{"compound": "tetragonal intermetallic CoPdZn2", "space_group": "P4/mmm, No. 123", "method": "DFT (r2SCAN)", "width of the hyperbolic frequency range [eV]": 0.00, "mean interband ε″ (800–2500 nm)": 25}
{"compound": "hexagonal Mg6MnN5 (magnesium manganese nitride)", "space_group": "P6_3/mcm, No. 193", "method": "DFT (r2SCAN)", "electron effective mass m* [m₀]": 1.30}
{"compound": "tetragonal intermetallic CrPt8", "space_group": "I4/mmm, No. 139", "method": "DFT (r2SCAN)", "density of states at the Fermi energy [per eV per atom]": 1.48}
{"compound": "orthorhombic Mn5Ge2 (manganese germanide)", "space_group": "Ibam, No. 72", "method": "DFT (r2SCAN)", "worst-axis resistivity scaling figure of merit ρ0 × λ [×10⁻¹⁶ Ω m²]": 31.6, "current spin polarisation P [%]": -42}